Formula & Space group & Functional & Electron DOS effective mass [m₀] & N$_{C}$ (300 K) [cm^-3] & Energy separation to the next conduction band [eV] & m$_{h}$* [m₀] & Hole density-of-states effective mass [m₀] & Valence-band effective DOS at 300 K [cm^-3] \\
\hline
K$_{2}$Li$_{4}$UO$_{6}$ & #164 & DFT (r2SCAN) & 13 & 1.2e+21 & 0.87 & 5.3 & 16 & 1.6e+21 \\